First-principles data

zinc monoxide (P4<sub>2</sub>/mnm), (100) surface, d<sub>slab</sub> = 8.3 Å | HSE06@PBE | ionization energy 7.16 eV; vs experiment: ZnO (P63mc): ionisation energy = 7.82 eV (photothreshold)
ordered Mg<sub>0.5</sub>Zn<sub>0.5</sub>O (P3m1), (11-20) surface, d<sub>slab</sub> = 8.2 Å | PBEsol | mean distance to the nearest neighbour 1.923 Å | distance between the film's outermost nuclei 6.577 Å | shortest distance between two atoms 1.866 Å